Calculated properties

[r2SCAN+rVV10 and r2SCAN] rhombohedral zinc indium sulfide in #160: mean electronic permittivity = 6.80 [observed: ZnIn2S4 (phase not stated): electronic permittivity = 6 (in the basal plane, 300 K, uniaxial (non-spinel) modification, infrared)]
[DFT-r2SCAN] 2H-molybdenum diselenide: mean electronic permittivity = 12.80, mean static permittivity = 13.1, mean polar phonon = 37 meV, mean phonon = 25 meV [observed: electronic permittivity = 17.1 (2H, in the basal plane, infrared reflectivity), static permittivity = 17.8 (2H, in the basal plane, infrared reflectivity)]
[DFT-r2SCAN] MgCdSi2As4 in I-4: mean electronic permittivity = 9.90, mean static permittivity = 12.2, mean polar phonon = 35 meV, mean phonon = 26 meV
[DFT-r2SCAN] Ag2Mo3Te3O16 in C2: mean electronic permittivity = 4.81